First-principles data

Task: estimate the PBE hop and exchange barriers with kinetic Monte Carlo result for the Ag epilayer grown at 0.05 monolayers/s on a +2%-strained Ag(100) substrate held at 260 K.
Answer: atoms swapped into the seed 0.0 %